formula; symmetry; system; method; remark; energy of substitution [eV]
theta-Al2O3; -; chlorine at the oxygen position (Cl(O)) (site 2 of 3), 1 in 18; MACE-MPA-0 (machine-learned potential); -; 5.55
CdHgSTe; R3m, #160; aluminum at the cadmium position (Al(Cd)), 1 in 7; LDA; doubtful; -0.55
Al4As2PSb; R3m, #160; tellurium at the antimony position (Te(Sb)), 1 in 4; PBE; doubtful: it includes the strain energy of another functional's geometry; 0.14
Bi2Ga2InSb; P3m1, #156; silicon at the gallium position (Si(Ga)) (next to 4 Bi), 1 in 8; PET-OMAD-S (machine-learned potential); -; 0.74
S5Sb4Se; P1, #1; lead at the antimony position (Pb(Sb)) (site 2 of 4), 1 in 12; PBE+D3(BJ); -; -0.14
AlGa5N3P3; P3m1, #156; oxygen at the nitrogen position (O(N)) (next to 4 Ga), 1 in 12; PBE+D3(BJ); doubtful: it includes the strain energy of another functional's geometry; -1.69
P; Cmce, #64; selenium on a lattice site (Se(P)), 1 in 24; LDA; -; 0.85
Ge3Si7; Cm, #8; antimony at the germanium position (Sb(Ge)) (site 1 of 3), 1 in 9; PBE; doubtful: it includes the strain energy of another functional's geometry; 1.05
Co2NiS4; I41/amd, #141; germanium at the cobalt position (Ge(Co)), 1 in 8; PBE; doubtful: it includes the strain energy of another functional's geometry; 0.82
BiN4NbZn2; Pm, #6; lead at the bismuth position (Pb(Bi)), under -0.75% of biaxial strain in the (010) plane (on the ordered crystal's own axes), 1 in 4; PET-OMat-S+D3(BJ) (machine-learned potential); -; 0.27
LiPd2Tl; I4/mmm, #139; indium at the thallium position (In(Tl)), 1 in 8; MACE-MPA-0 (machine-learned potential); -; -0.81
Co7Si6Zr4; Im-3m, #229; platinum at the cobalt position (Pt(Co)) (6-fold site), 1 in 14; LDA; doubtful: it includes the strain energy of another functional's geometry; -0.96
AlInSb2; Pmm2, #25; zinc at the indium position (Zn(In)), 1 in 8; PET-OMat-S (machine-learned potential); doubtful: it relaxed to a cell whose proportions differ from the given one's by over 8%; 0.12
MgO; Fm-3m; Zn substituting for Mg, 1 in 16; PBEsol; -; 2.84
Al2Se3; R3, #146; phosphorus at the selenium position (P(Se)) (site 2 of 4), 1 in 24; SevenNet-0 (machine-learned potential); -; 0.71
Cu2S4SnZn; I-4, #82; mercury at the zinc position (Hg(Zn)), 1 in 4; PBE; doubtful: it includes the strain energy of another functional's geometry; 1.38